DFT results

Crystal	Space group	System	Functional	Result	experiment
Li5HF4	R-3m	+4.5% (0001) biaxial strain	DFT (LDA)	V/N 8.2 Å³ per atom	-
PdPt3In4	Im-3m	ε_[110] = -0.75%, uniaxial	SCAN+rVV10	electronic DOS in a window of about ±0.2 eV centered on the Fermi energy 0.316 states/eV per atom	-
SrPt4Sn	F-43m	-	DFT-PBEsol	D_calc 14.67 g/cm3; mean NN distance 2.852 Å; unit cell dimension a 7.645 Å; mean Pt-site bond distance (CN = 6) 2.703 Å	-
Sn2HfGeO6	R3	-	TM	conduction-band effective mass 0.90 m_0	-
LuSbO3	R3m	-	hybrid DFT (HSE06)	bulk modulus K 76 GPa	-
ordered Si0.5Ge0.5	P-6m2	-0.75% (10-10) biaxial strain	Hartree-Fock	theoretical energy gap 6.20 eV	Si0.5Ge0.5 (alloy, amorphous): optical gap 1.43 eV (film, hydrogenated a-Si,Ge:H, about 50 at.% Ge, magnetron sputtered, Tauc plot)
ordered In0.5Al0.5Se	I-42d	-	mTASK	theoretical energy gap 2.81 eV	-
Gd2MoO6	I-42m	-	PET-OMat-S (machine-learned potential)	lowest ω_opt(Γ) (< 0 if imaginary) 70.24 1/cm	-